MnPdTe4 (C2/m, No. 12) / r²SCAN+rVV10 / barrier to sliding: 8.37 meV/Å² / barrier to sliding, at the harder gap if there are two: 8.37 meV/Å²
N2Tm3 (P-3m1, No. 164) / r²SCAN+D4 / barrier to sliding: 11.45 meV/Å² / barrier to sliding, at the harder gap if there are two: 11.45 meV/Å²
Y4N3 (R-3m) / r²SCAN+D4 / barrier to sliding: 8.10 meV/Å² / barrier to sliding, at the harder gap if there are two: 8.10 meV/Å²
Na2CaSi4 (R-3m) / r²SCAN+rVV10 / barrier to sliding: 1.42 meV/Å² / barrier to sliding, at the harder gap if there are two: 1.42 meV/Å²